Simulation summary

Calculations on an O vacancy close to the interface between Al2O3 and the cation-terminated (001) surface of In0.5Ga0.5As (1.0 Å into the amorphous Al2O3 from interface 1, the upper cation-terminated (001) face of In0.5Ga0.5As against Al2O3, total charge +2, reaction: H in the O vacancy + H on a nearby anion → the vacancy + H2) with HISS (remark: one path at one site in one model; not checked against measurements) yield a barrier for the forward reaction of 0.90 eV, an activation energy of the reverse reaction of 0.39 eV and a reaction energy ΔE_r (E_FS − E_IS) of 0.50 eV. With DFT (PBEsol), we obtain for the band of the O-H stretch of hydrogen-bonded OH bonded to Si (one mode per cell) at the reacting site after the step O-HfCl3* + O → O-HfOCl2* + Cl (earlier: HfCl4 binds at O-H and loses Cl as HCl) on SiO2(101) (α-cristobalite, 4.9 single silanols/nm²) (cell area 1.6 nm²) (remark: not checked against measurements; the product may have lower forms) an out-of-plane IR intensity per cell of 250 km/mol. Calculations on the gas-phase reaction HfCl3I + HI → HfCl2I2 + HCl with r2SCAN-D4//ωB97X-D3(BJ) (remark: the same calculation in ωB97M-V missed its lab check on activation energies) yield an enthalpy of activation at 298 K (singlet pathway, from separated reactants) of 23.4 kJ mol⁻¹. With DD-r2SCAN, we obtain for a Si_Hf-C_O pair in monoclinic HfO2 (O site, CN = 4 (Hf), d_avg = 2.20 Å, M = 1 μB (q = -1), 0 μB (q = -2)) (remark: one charge is never the lowest (negative U); such values missed their lab check) a Franck–Condon shift d_FC in charge state -1, from the geometry of charge state -2 of 1.11 eV, a HR factor, q = -1, starting at the q = -2 geometry of 30, an effective phonon energy at charge -1, -1/-2 configuration coordinate of 31 meV, a Franck–Condon shift d_FC in charge state -2, from the geometry of charge state -1 of 1.12 eV, a HR factor, q = -2, starting at the q = -1 geometry of 29 and an effective phonon energy at charge -2, -1/-2 configuration coordinate of 33 meV. Calculations on the band of the antisymmetric deformation of CH3 bonded to N (mixed with the umbrella of CH3 bonded to N; the higher in wavenumber of 2 such; 2 modes per cell) at the reacting site after the step SiMe3(NMe2) → SiMe3* + NMe2* on ZrO2(-111) (monoclinic, clean surface) (cell area 1.3 nm²) with DFT (PBEsol) (remark: not checked against measurements; the product may have lower forms; rough, from few k-points) yield an infrared intensity per cell, sum of the two in-plane polarizations of 13 km/mol. Calculations on NH3* → NH2* + H* on Ir(211) precovered with 9.1 NH/nm² (surface cell area 1.09 nm²) with rev-vdW-DF2 (remark: this method missed its lab check on clean surfaces' barriers) yield a forward activation barrier from the adsorbed reactant of 1.41 eV, a transition-state energy relative to the gas-phase reactant of 0.50 eV and an E_TS(covered) − E_TS(clean), both relative to the gas phase of 1.05 eV. Calculations on a Si atom (in C3H9Si; bonded to 3 C, and to F of the surface) of reacted SiMe3Cl (split into C3H9Si (on F) and Cl (on Al)) on F/AlN(0001) at θ = 0.75 F per surface Al (areal coverage of 1.00 per square nanometer) with PBEsol ΔSCF on r2SCAN+rVV10 geometries (remark: its lab check passed, but had no case like this; the slab has an unscreened polarization field; the slab's own field lowers the top's lines by roughly 0.55 eV against the substrate's; other products may be lower) yield a Si 2p3/2 binding energy (referenced to the vacuum level of the adsorbate-free surface, calibrated to one measured line) of 107.12 eV. With HSE06-D3(BJ)//r2SCAN+rVV10, we obtain for the etch step *Al + *OH + HI(g) → *Al-I + H2O(g) (HI turning OH into H2O) on hydroxylated α-Al2O3(1-102) (4.1 nm⁻² terminal OH, 4.1 nm⁻² bridging OH) (1.22 nm² surface cell) a theoretical gap between the highest occupied and lowest unoccupied levels of the thin slab before reaction, including surface states of 6.15 eV, a pre-reaction highest occupied energy level of the slab with respect to vacuum of -7.38 eV, an E_LUMO − E_vac of the slab before reaction of -1.23 eV, a theoretical thin-slab band gap including surface states after the reaction step and removal of any gaseous product of 4.74 eV, a position of the slab's highest occupied electronic level after the step and loss of any gaseous product (vacuum level set to zero) of -6.63 eV and a bottom of the slab's unoccupied states relative to vacuum at the end of the step, with any evolved gas removed of -1.89 eV. Calculations on the gas-phase ligand exchange Ga(CH3)3 + Al(N(CH3)2)3 → Ga(N(CH3)2)(CH3)2 + Al(N(CH3)2)2(CH3) with collision-limit rate theory on PW6B95-D3(BJ)//ωB97X-D3(BJ) (remark: not checked against measurements; no saddle was found, and the real rate may be far lower; the pair may be trapped as a complex) yield a log10 of an upper limit on the rate constant (cm³ molecule⁻¹ s⁻¹) at 100 °C in the high-pressure limit of -10.8, a log10 of an upper limit on the rate constant (cm³ molecule⁻¹ s⁻¹) at 200 °C in the high-pressure limit of -10.4, a log10 of an upper limit on the rate constant (cm³ molecule⁻¹ s⁻¹) at 300 °C in the high-pressure limit of -10.1 and a log10 of an upper limit on the rate constant (cm³ molecule⁻¹ s⁻¹) at 400 °C in the high-pressure limit of -9.9. Calculations on near-interface C interstitial in nitrided SiO2/4H-SiC on the polar faces (0.6 Å into the amorphous SiO2 from interface 2, the C face, (000-1), of 4H-SiC against nitrided SiO2, bonded to 2 C at charge +2, bonded to 1 C + 3 Si at charge -2) with TASK (remark: one site in one model; one charge is only metastable; includes a wider rearrangement of the stack; the defect moves or rebonds away from this site; not converged with the cell's size; its depth differs with its charge; the same calculation in HSE06 missed its lab check) yield a +2/+1 CTL referenced to the 4H-SiC VBM of -1.84 eV. With rev-vdW-DF2, we obtain for a layer of atomic F on the Al-terminated NiAl(100) surface (10.6 F atoms/nm²) (remark: this method missed its lab check on pure metals; the clean slab may be magnetic; metastable, as a structure with a displaced host atom lies lower) a mean E_ads per F from HF(g) with release of ½ H2(g), negative for exothermic adsorption of -2.02 eV. Calculations on the gas-phase protolysis SiH(N(CH3)2)3 + PH3 → CH3N(CH3)SiH(PH2)N(CH3)CH3 + HN(CH3)2 with ωB97X-D3(BJ) yield a length of the new silicon–phosphorus bond in the first reaction product of 2.25 Å, a Mayer's bond order for the new silicon-phosphorus bond in the first-listed product of 1.05, a Hirshfeld stockholder charge on the first product's silicon atom of 0.34 e, a H–N internuclear separation for the new bond in the second-listed product of 1.01 Å and a Mayer's bond order for the new hydrogen-nitrogen bond in the second-listed product of 0.98. Calculations on La-substituted polar orthorhombic Hf0.5Zr0.5O2 with La on 12.5% of cation sites and 3.12% of the O sites vacant to compensate it (polar-phase (111) in-plane lattice, ε_∥ = +2%, this phase in its lowest-energy epitaxial orientation, single quasirandom Hf14Zr14La4O62 supercell) with r2SCAN+rVV10 (remark: not checked against measurements; the best-oriented polar phase is strongly distorted) yield a smallest pseudocubic lattice constant of 5.156 Å, a median of the three pseudocubic lattice parameters of 5.198 Å and a longest edge of the pseudocubic cell of 5.320 Å. With r2SCAN+rVV10, we obtain for the reaction Sb(CH3)3(g) → Sb(CH3)2* + CH3* (dissociative adsorption; Sb(CH3)2 goes to the P atom and CH3 to the In atom) at two bonded surface atoms (bare In and bare P) on clean InP(110) (1.47 nm² cell) a Δμ_z per cell at the TS relative to the surface before reaction (z along the outward normal) of 0.53 e Å and an outward dipole moment change of the cell, from the pre-step surface to the adsorbed products of 0.39 e Å. Calculations on a Ga atom (bonded to 5 O; 3.22 Å from the defect) at interstitial H (charge +1; as a hydroxyl; nearest metals Ga at 2.5 Å, In at 2.6 Å, Ga at 2.6 Å, Ga at 2.7 Å and In at 2.8 Å) in amorphous In-Ga-O with In:Ga = 1:1 with r2SCAN meta-GGA (remark: not checked against measurements; a learned potential made the glass; includes a lasting rearrangement of the glass; without the cell's charged background, about 0.2 eV higher per unit of positive charge; with the core hole its sign may differ) yield an initial-state chemical shift of the Ga 1s binding energy from its mean in the defect-free film of -0.09 eV and a change in the atom's initial-state Ga 1s binding energy on introducing the defect of 0.14 eV. Calculations on amorphous Nb3Al (melt-quenched, atoms at rest) with LDA + Kubo-Greenwood on PBEsol geometries (remark: the same calculation in r2SCAN missed its lab check on glasses; not fully relaxed; a learned potential made the glass) yield a residual resistivity of 120 μΩ-cm. Calculations on the neutral complex [Pb(H3SiO4)(OH)(H2O)2] in water (seesaw, singlet, ligand bound by 1 O, protonated at O ×3; ligand, in any protonation state: silicate) with ωB97M-V/SMD//B3LYP-D4 with no outer waters yield a Pb partial atomic charge (IAO) of 1.24 e, an IAO-derived net charge of bound H3SiO4 of -0.80 e, an IAO charge per coordinated H2O (avg.) of 0.07 e, an IAO charge on the hydroxide ligand of -0.58 e and a most positive IAO partial charge among the hydrogen atoms of 0.422 e. Calculations on the removal of one surface atom as SiCl2(g) on Cl adsorbed on clean Si(111)-2×2 (adatom and rest-atom structure), 2.6 atoms/nm² (1.53 nm² surface cell) with rev-vdW-DF2//r2SCAN+rVV10 (remark: not checked against measurements; a rebuilt layer, which a real surface needn't reach; an upper bound) yield an E_rem, lowest value among the sites found, any ligands sourced from the surface of 4.18 eV. With HSE06-D3(BJ) on r2SCAN+rVV10 geometries, we obtain for a bilayer of MoSiGeN4 (N-Ge-N-Mo-N-Si-N from the bottom) on WSi2N4 in AbBcBbA AbBcBbA stacking (sites labeled bottom to top, uppercase for anions and lowercase for cations, strained to the same lattice parameter) (remark: not checked against measurements) a change in electrostatic potential from the bottom vacuum to the top vacuum of 579.9 mV. With LAK on r2SCAN geometries, we obtain for an In atom (with a share of the trapped electrons; neighbours O at 2.08, 2.08 and 2.15 Å; nearest metal In at 2.97 Å; 2.36 Å from the defect) at an O vacancy holding one H (charge -1; as H on metal; the missing O was bonded to 4 In; nearest metals In at 1.7 Å, In at 2.4 Å, In at 2.4 Å, In at 2.8 Å and Zn at 3.4 Å) in amorphous In-Zn-O with In:Zn = 5:1 (remark: such values missed their lab check, which had only other elements; a learned potential made the glass; metals trap two of the electrons, and in HSE06 such forms are almost never as stable as charge +1) a quadrupole coupling constant C_Q of ¹¹⁵In of 176 MHz and an asymmetry parameter of the nuclear quadrupole interaction of 0.65. Calculations on the surface reaction MoOCl3_ads → MoCl3_ads + O_ads on Mo(110) with 14.3 × 10¹⁴ cm⁻² of preadsorbed Zn (surface cell area 1.12 nm²) with RPBE//rev-vdW-DF2 yield a forward activation barrier from the adsorbed reactant of 1.77 eV, a transition-state energy relative to the gas-phase reactant of 1.34 eV and an E_TS(covered) − E_TS(clean), both relative to the gas phase of 4.06 eV. Calculations on the reaction HCHO* → HCO* + H* on Ru(0001) precovered with 1.3 COD per nm² (1.59 nm² cell, cod: 1,5-cyclooctadiene) with rev-vdW-DF2 (remark: this method missed its lab check on clean surfaces' barriers; the clean surface's cell may differ in width) yield an E_TS(covered) − E_TS(clean), both relative to the gas phase of 0.07 eV. Calculations on a Ga atom (neighbours O at 1.81, 1.81, 1.82 and 2.00 Å; nearest metal Ga at 2.76 Å; 2.07 Å from the defect) at an O vacancy (charge +2; the missing O was bonded to 2 Ga and 1 Zn; nearest metals Ga at 2.1 Å, Zn at 2.1 Å, Ga at 2.5 Å, Zn at 2.8 Å and Ga at 3.1 Å) in amorphous Ga-Zn oxide (Ga:Zn = 2:1) with LAK on r2SCAN geometries (remark: such values missed their lab check; a learned potential made the glass; includes a lasting rearrangement of the glass) yield a ⁷¹Ga C_Q of 40.8 MHz and an asymmetry parameter of the nuclear quadrupole interaction of 0.39. With r2SCAN on r2SCAN+rVV10 geometries, we obtain for the reaction Ga-O + HF → Ga-F + H-O of one molecule with one Ga-O bond in amorphous Ga2O3 (at one 1.84 Å bond picked for a low transition state, with the attacked Ga bonded to 4 O, and the leaving O to 3 Ga at angles of 94° and 118° to the bond) (remark: the same calculation in r2SCAN+rVV10 missed its lab check on reaction energies; a learned potential made the glass; other bonds change too; the search is unsure in glasses with a metal; the attacked bond doesn't fully break) a Δ_rE relative to the infinitely separated molecule and glass, negative if exoergic of -0.79 eV. Calculations on an ordered monolayer of the carboxylic acid C7H5F9O2 (R-COOH → RCOO* + ½ H2, R = 1H,1H,2H,2H-perfluorohexyl) on pristine Rh(111) (2-molecule cell, 3.22 molecules/nm²) with rev-vdW-DF2 yield a no. of gauche bonds in tails of 0 per cell, a mean number of surface anchoring bonds of 2 per molecule and a mean d(O_mol–Rh_surf) of 2.08 Å. Calculations on one impact of a neutral 25 eV F atom on 1L-MoS2 (θ = 0°, trajectory passing 1.44 Å from one outermost S and 1.89 Å from a second outermost S, substrate at 0 K, snapshot at the projectile's peak force) with RPBE on r2SCAN geometries (remark: not checked against measurements; one trajectory, not a mean) yield a PE vs. resting slab + distant projectile of 5.92 eV. Calculations on B on C's site next to Sn on C's site in C (Fd-3m) (charge 0, spin 1/2, about C3v symmetry) with DD-PBE0 on HSE06 geometries yield a total spin population on the B atoms of 0.35 electrons, a total spin population on the C atoms of 0.49 electrons and a total spin population on the Sn atoms of 0.16 electrons. With r2SCAN+rVV10//rev-vdW-DF2, we obtain for the reaction ScCp3(g) + SiH4(g) → ScSi(s) + 3 CpH(g) + 1/2 H2(g) (remark: this method missed its lab check, putting depositions too far uphill) a reaction energy (electronic) of 1.68 eV, a reaction free energy ΔG(T = 200 °C, p_i = 1 bar for each gas) of 0.60 eV, a reaction free energy ΔG(T = 300 °C, p_i = 1 bar for each gas) of 0.36 eV and a reaction free energy ΔG(T = 400 °C, p_i = 1 bar for each gas) of 0.13 eV. Calculations on the gas-phase reaction Ru(dmpd)2 + Si(NH2)4 → Ru(dmpd)(NH2) + Si(NH2)3(CH(C(CH2)(CH3))2) (second reactant: a molecular model of an amino group; surface modeled: silicon nitride; dmpd: 2,4-dimethylpentadienyl) with transition-state theory with Eckart tunneling on ωB97M-V//ωB97X-D3(BJ) (remark: not checked against measurements; another of the model's groups binds in the highest saddle, which may lie too low; a lower saddle may exist) yield a log10 of the per-collision reaction probability at 100 °C in the high-pressure limit of -31.5, a log10 of the per-collision reaction probability at 200 °C in the high-pressure limit of -26.1, a log10 of the per-collision reaction probability at 300 °C in the high-pressure limit of -22.7 and a log10 of the per-collision reaction probability at 400 °C in the high-pressure limit of -20.3. With RPBE ΔSCF on r2SCAN+rVV10 geometries, we obtain for a C atom (in C3H9Pt; bonded to 3 H and Pt; C-Pt 2.20 Å) of reacted Pt(MeCp)Me3 (split into C3H9Pt (on Al) and C6H7 (on Al)) on pristine Al(111) (areal coverage of 0.91 per square nanometer) (remark: not checked against measurements; other products may be lower) a C 1s BE shift (adsorbate-free surface WF added, ref. C bonded to 3 H and Pt in MeCpPtMe3 gas) of -1.42 eV. Calculations on a Ti_i center in HfZrO4 (#65) with HSE06 hybrid DFT (remark: a lower state may be missing; less sure for a partly filled d or f shell; a charge may not be stable; the host's gap may be too narrow; this method missed its lab check) yield a (+1/0) charge transition level below the CBM of 0.42 eV and a (0/-1) charge transition level below the CBM of 0.35 eV. Calculations on the etch step CCl4(g) → CCl3 (near the surface, with no covalent bond to it) + Cl (on 1 Ti), with the surface's Ti-O and Ti-O parted, where the CCl3 is held as a cation (CCl4 breaking its C-Cl bond) on pristine anatase TiO2(001) (1.28 nm² surface cell) with RPBE//r2SCAN+rVV10 (remark: not checked against measurements; the surface is metastable, as it has a lower form) yield an E_ads of the reactant prior to reaction (more negative = stronger binding) of 0.24 eV and a reaction energy referenced to the separated reactants of 0.55 eV.